{"compound": "CdPbSSe", "space_group": "R3m, #160", "method": "PET-OMAD-S (machine-learned potential)", "lowest ω_opt(Γ) (< 0 if imaginary) [cm⁻¹]": 65.02}
{"compound": "SiHBr3", "space_group": "P63", "method": "DFT-LDA", "lowest ω_opt(Γ) (< 0 if imaginary) [cm⁻¹]": 34.18}